PBEsol on r2SCAN geometries gives an B atom dissolved interstitially in amorphous Cu50Ta50 (initially placed in the largest voids and relaxed, averaged over sites) (remark: the same calculation in r2SCAN missed its lab check; a learned potential made the glass; single hops understate the barrier to diffusion) an energy barrier of the most facile single hop of 0.91 eV.
RPBE on r2SCAN geometries gives an Zn atom dissolved interstitially in amorphous W2C (initially placed in the largest voids and relaxed, averaged over sites) (remark: the same calculation in r2SCAN missed its lab check; a learned potential made the glass; the glass settled further at some sites; some hops don't start from their lowest state; single hops understate the barrier to diffusion) an energy barrier of the most facile single hop of 2.11 eV and an E_sol(TS) of the lowest-barrier hop, ref. bulk Zn of 3.39 eV.
RPBE on r2SCAN geometries predicts that an extra B atom in amorphous Pd80Si20 (relaxed from the largest voids, mean over sites) (remark: the same calculation in r2SCAN missed its lab check; a learned potential made the glass; single hops understate the barrier to diffusion) has an energy barrier of the most facile single hop of 0.52 eV.
PBEsol on r2SCAN geometries gives an V atom dissolved interstitially in amorphous W64B20N16 (initially placed in the largest voids and relaxed, averaged over sites) (remark: the same calculation in r2SCAN missed its lab check; a learned potential made the glass; some hops don't start from their lowest state; single hops understate the barrier to diffusion) an energy barrier of the most facile single hop of 1.99 eV and an E_sol(TS) of the lowest-barrier hop, ref. bulk V of 1.34 eV.